Simulation summary

We ran HSE06 hybrid DFT on F on O's site in amorphous Ga-Zn oxide (Ga:Zn = 1:2) (at an O site originally bonded to Ga at 1.82 Å, Zn at 1.92 Å, Zn at 1.99 Å, Fermi level at the conduction band minimum, against ½F2 and ½O2) (remark: a learned potential made the glass; not checked against measurements; one site in one model) and found that its formation energy (charge +1) is -0.58 eV.

When 12.5 cation% Si-substituted m-phase ZrO2 (P21/c) with sequential dopant filling of contiguous cation layers stacked along the a direction of the polar phase (supercell of Zr28Si4O64, σij = 0 for all components) is calculated with DFT-LDA (remark: not checked against measurements), the shortest edge of the pseudocubic cell is 5.059 Å, the middle edge of the pseudocubic cell is 5.097 Å and the longest edge of the pseudocubic cell is 5.254 Å.

We ran r2SCAN+rVV10 on the 10-cation-layer free-standing (11-20) slab of hexagonal wurtzite ZnO (P63mc) (surface oxygen replaced by fluorine (2 F per O), 1 O exchanged per side per 29 Å²) (remark: the same calculation in HSE06 missed its lab check; the k-mesh can miss a band edge) and found that its ionisation energy (from the bulk band edge, mean of both faces) is 6.55 eV.

When the reaction Si-C + CH3OH → Si-OCH3 + H-C of one molecule with one Si-C bond in hydrogenated amorphous silicon carbon nitride (SiCN:H) with 39 at.% H (model composition Si36N22C28H54) (for one representative 1.87 Å Si–C bond, attacked Si coordinated by 1 N and 3 C, leaving C by 2 H and 2 Si, at 105°, 113° and 117° to the breaking bond) is calculated with rev-vdW-DF2 on r2SCAN+rVV10 geometries (remark: barely checked against measurements; the glass is a bond-switching model; probably about 0.2 eV too low, to judge by coupled cluster on molecules), the transition-state energy (relative to the free gas and the empty glass) is 2.37 eV and the activation barrier (from the molecule's lowest state beside the bond) is 2.86 eV.

When the crystal-to-vapor transition 1/2 Ga2Cl4H2 → GaCl2H (crystal of discrete molecules packed in C2/c, 2 f.u. in the primitive cell) is calculated with rev-vdW-DF2 (remark: this method missed its lab check on differences between like compounds), the change in zero-point energy on sublimation is -3.3 kJ/mol.

When a N_i center in tungstenite (WS2) [P63/mmc, #194] is calculated with HSE06 hybrid DFT, the distance from the N atom to its nearest neighbour, S (charge 0) is 1.66 Å and the distance from the N atom to its nearest neighbour, S (charge -1) is 1.67 Å.

When an O atom (bonded to 3 In; 2.94 Å from the defect) at an O vacancy (charge 0; the missing O was bonded to 2 In and 1 Ga; nearest metals Ga at 1.7 Å, In at 1.9 Å, In at 2.0 Å, Ga at 3.7 Å and In at 3.7 Å) in a-InGaO (In:Ga = 1:1) is calculated with HSE06 on r2SCAN geometries (remark: such values missed their lab check; a learned potential made the glass; the structure isn't a minimum in HSE06), the quadrupole coupling C_Q of ¹⁷O is 4.50 MHz.

We ran LC-ωPBE-D3(BJ)/SMD//B3LYP-D4 on the aqueous cleavage of the Si-O bond of Si(CH3)3-OSi(OH)3 (a cluster model of a silylated oxide or low-k film) by H2SO4 (1 M pre-complexed etchant, +3 explicit H2O, direct reaction, no adduct formed) (remark: this method missed its lab check) and found that its Gibbs energy of the reactant complex relative to the separated reactants (25 °C) is 17.4 kJ/mol, its Gibbs energy of the transition state relative to the separated reactants (Si-O forms, Si-O breaks and 2 H transfers, 25 °C) is 101.6 kJ/mol and its Gibbs energy of the product complex relative to the separated reactants (25 °C) is 25.0 kJ/mol.

When V_O-Al_Ti in rutile TiO2 (charge 0, spin 1/2, about C1 symmetry, nucleus: Ti with 6 O at 1.91 to 2.01 Å, 3.54 Å from the atom with the most spin) is calculated with DD-PBE0 on HSE06 geometries, the net spin on the atom (in its Voronoi cell) is 0.027 electrons.

We ran optB88-vdW//rev-vdW-DF2 on NO_ads → N_ads + O_ads on CoSi2(111), Si-terminated (remark: the same calculation in rev-vdW-DF2 missed its lab check) and found that its activation barrier from the adsorbed reactant is 0.46 eV.

We ran DFT-LDA on NaCl-type GaN with Sc substituting 29.2% of the cations (fully relaxed, single Ga34Sc14N48 SQS) and found that its lattice constant a is 4.265 Å.

When an O atom (bonded to 3 Ga; 2.72 Å from the defect) at an O vacancy holding two H (charge +2; as one H on metal and a hydroxyl; the missing O was bonded to 3 Ga; nearest metals Ga at 1.8 Å, Ga at 1.9 Å, Ga at 2.4 Å, Ga at 3.1 Å and Ga at 3.5 Å) in amorphous form of Ga2O3 is calculated with LAK on r2SCAN geometries (remark: such values missed their lab check; a learned potential made the glass), the quadrupole coupling C_Q of ¹⁷O is 4.43 MHz.

When gaseous V(OMe)4⁺ (singlet, cation of: tetramethoxovanadium) is calculated with ωB97X-D3(BJ), the Hirshfeld charge on the V atom is 0.73 e and the Hirshfeld charge on each methoxo ligand is 0.07 e.

We ran r2SCAN meta-GGA on an O vacancy near the interface of amorphous Al2O3 on amorphous InGa3Zn2O8 (5.0 Å into the amorphous InGa3Zn2O8 from interface 1, at a site bonded to 2 Ga + 2 Zn) (remark: one site in one model; a metastable level in HSE06; the glass itself may hold the carrier; includes a wider rearrangement of the stack; the same calculation in HSE06 missed its lab check) and found that its transition level above valence band of amorphous InGa3Zn2O8 (+1/0) is 1.18 eV.

When Ti(NMe2)4 adsorbed on a free sheet of graphene (coverage 0.77 per nm², intact) is calculated with RPBE-D3//r2SCAN+rVV10 (remark: not checked against measurements), the adsorption energy (negative if bound) is -0.66 eV.

When the gas-phase electron-impact dissociative ionization e + TaOF3 → TaOF2⁺ + F + 2e is calculated with B2GP-PLYP-D3(BJ)//ωB97X-D3(BJ) (remark: not checked against measurements), the thermochemical threshold energy at 0 K is 15.47 eV.

We ran HSE06 (relaxed in HSE06) on H at an interstitial site in amorphous In-Zn oxide (In:Zn = 1:5 at. ratio) (site-averaged, Fermi level at the conduction band minimum (n-type limit), ½H2 reference) (remark: a learned potential made the glass; not checked against measurements) and found that its formation energy (charge +1) is -0.83 eV and its formation energy (charge -1, counting only the hydride at -1) is 1.09 eV.

We ran PBEsol ΔSCF on r2SCAN+rVV10 geometries on a C atom (in C2H5; bonded to 2 H and C, and to Ga of the surface) of reacted AlEt3 (split into C4H10Al (on O) and C2H5 (on Ga)) on amorphous InGaZnO4 surface with OH at an areal density of 6.9 nm⁻² (surface coverage 0.86 nm⁻²) (remark: not checked against measurements; one small patch, and a learned potential made the glass; the surface is metastable, as it has a lower form; other products may be lower) and found that its core-level C 1s binding-energy shift (relative to C bonded to 2 H, C and Al in gaseous AlEt3) is -0.60 eV.

When the gas-phase reaction W(C2H4)(CO)5 → W(C2H4)(CO)4 + CO is calculated with a collision-limit estimate on PBE0-D3(BJ) (remark: not checked against measurements), the log10 of an upper bound on the high-pressure rate constant in s⁻¹ (200 °C) is 0.2, the log10 of an upper bound on the high-pressure rate constant in s⁻¹ (300 °C) is 3.3 and the log10 of an upper bound on the high-pressure rate constant in s⁻¹ (400 °C) is 5.5.

We ran CCSD(T) with measured sublimation enthalpies on the reaction Ru(C6H6)(chd)(g) + 12 (CH3)2NNH2(g) → Ru(s) + 12 CH3NCH2(g) + 12 HCN(g) + 19 H2(g) (chd: 1,3-cyclohexadiene) and found that its reaction enthalpy at 298 K is 13.39 eV.

When tetragonal (P42/nmc) Hf0.5Zr0.5O2 with Gd on 6.25% of the cation sites, Sc on 6.25% of the cation sites and compensating vacancies on 3.12% of the O sites (stress-free, one quasi-random Hf14Zr14Gd2Sc2O62 cell) is calculated with HSE06 on r2SCAN+rVV10 geometries (remark: not checked against measurements; the polar phase is strongly distorted; 4f levels left out), the highest filled level relative to the polar Pca21 phase's (aligned at the anions) is -0.01 eV and the lowest empty level relative to the polar Pca21 phase's (aligned at the anions) is 0.20 eV.

When AlClI(ads) → AlCl(ads) + I(ads) on Al-terminated γ-TiAl(110) is calculated with rev-vdW-DF2 (remark: this method missed its lab check), the activation barrier from the adsorbed reactant is 0.21 eV.

We ran r2SCAN+rVV10 on charge-compensated Co-doped tetragonal HfO2 (P42/nmc) with Co on 3.12% of cation sites and vacancies on 1.56% of O sites (fully relaxed, single Hf31CoO63 SQS) (remark: not checked against measurements; the cell is held, and may deform if free) and found that its mean optical permittivity is 4.74.

We ran RPBE on rescaled r2SCAN geometries on B interstitial migration in RhSi [Pnma, #62] (remark: not checked against measurements) and found that its migration barrier for diffusion in three dimensions (without zero-point energy) is 1.46 eV and its migration barrier for diffusion in three dimensions (with zero-point energy from r2SCAN) is 1.43 eV.